Calculated properties

[N12-SX] tetragonal Sr₂TeH₂ [I4/mmm]: calculated direct gap Eg,dir = 2.599 eV
[PBEsol] monoclinic ZnSnAsSb [Cc]: calculated energy gap between occupied and unoccupied states = 0.018 eV